DFT results

1. ordered Cd0.4Hg0.2Zn0.4Se (space group R3m, No. 160): PET-OMAD-S+D3(BJ) (machine-learned potential) volume 25 Å³ per atom
2. MnFe2Ni3 intermetallic (space group P4/mmm, No. 123): vdW-DF-C09 (remark: doubtful: it includes the strain energy of another functional's geometry) heat of formation 0.1 eV per atom